First-principles data

| Formula | Symmetry | Method | Result | lab value |
|---|---|---|---|---|
| SrGe2VO6 | C2/c | r²SCAN+U | ρ 4.92 g/cm3; signed distance to the hull of all other phases (positive above) 24 meV/atom | - |
| Fe1 Ir2 Mn3 | Amm2 | r2SCAN meta-GGA | ρ 12.38 g/cm3; signed distance to the hull of all other phases (positive above) 65 meV/atom; energy of cohesion 5.06 eV/atom; density of states at the Fermi level 0.56 per eV per atom | - |
| InNbF8 | P4/mmm | r²SCAN+rVV10 | mean atomic volume 12.8 Å3/atom | - |
| Al1 B1 N2 | P2_1 | r2SCAN meta-GGA | calculated bandgap 2.29 eV | - |
| Ba1 Hf1 S2 Se1 | P2_12_12_1 | r²SCAN+rVV10 | calculated bandgap 1.35 eV | - |
| Cu2 F7 Na2 | Imma | r²SCAN+U | net magnetic moment μ 0.00 Bohr magnetons per atom | - |
| C1 Mn2 Ti3 V1 | P4/mmm | r2SCAN meta-GGA | elastic shear modulus 87 GPa; Young modulus 208 GPa | - |
| Al3 K2 La4 O18 Ta2 W1 | P-3 | HSE06 hybrid DFT | mean atomic volume 11.9 Å3/atom | - |
| Hf2 N4 V1 | R3m | r2SCAN meta-GGA | ΔH_f -1.56 eV/atom | - |
| Cu4 O4 Sn1 | Pcca | r²SCAN+rVV10 | net magnetic moment μ 0.00 Bohr magnetons per atom | - |
| (011)-oriented N4 Na1 Nb2 Ta1 surface | Pmma | r2SCAN meta-GGA | specific surface energy 1.93 J m⁻² | - |
| B6 N14 Nb33 | P321 | r2SCAN meta-GGA | net magnetic moment μ 0.00 Bohr magnetons per atom | - |
| NaSb2Si2O6N | R32 | HSE06 hybrid DFT | calculated bandgap 3.67 eV | - |
| Al(N3)3 (aluminium azide) | R-3 | r2SCAN meta-GGA | mean atomic volume 20.2 Å3/atom | - |
| CuPtSe2 | P42/mmc | r²SCAN+rVV10 | ρ 8.38 g/cm3; signed distance to the hull of all other phases (positive above) 94 meV/atom; energy of cohesion 4.16 eV/atom; density of states at the Fermi level 0.38 per eV per atom | - |
| Fe3 Ni4 Zn1 | P4/mmm | r2SCAN meta-GGA | bulk modulus B 188 GPa | - |
| As5 La3 Mo1 | P2_1/c | r²SCAN+rVV10 | signed distance to the hull of all other phases (positive above) 111 meV/atom; energy of cohesion 4.99 eV/atom; density of states at the Fermi level 0.22 per eV per atom | - |
| Fe3 O6 Sc1 | Pna2_1 | r²SCAN+U | ΔH_f -2.21 eV/atom | - |
| Br1 H1 Mn3 Te2 | P222_1 | HSE06 hybrid DFT | calculated smallest direct band-gap energy E_g,dir 0.94 eV | - |
| K3 Mg3 Mn2 P8 Sb1 Zn7 | Cm | r2SCAN meta-GGA | maximum local moment m_max 3.99 μ_B; volume magnetization μ_0M 0.00 T; ferromagnetic stabilization energy relative to the lowest competing magnetic order -120 meV per magnetic atom | - |
| Fe1 N6 Ta3 | Cm | r2SCAN meta-GGA | ΔH_f -0.95 eV/atom | - |
| Au1 Cr1 Cu1 O5 | P-1 | r²SCAN+U | ρ 6.10 g/cm3; signed distance to the hull of all other phases (positive above) 48 meV/atom; density of states at the Fermi level 0.15 per eV per atom | - |
| C1 Cu2 Sc1 W1 | C2/m | r2SCAN meta-GGA | net magnetic moment μ 0.00 Bohr magnetons per atom | - |
| marcasite-type osmium diphosphide | - | r²SCAN+rVV10 | ρ 9.50 g/cm3; signed distance to the hull of all other phases (positive above) -130 meV/atom; energy of cohesion 5.84 eV/atom | density = 9.531 g/cm³ (loellingite, 298 K) |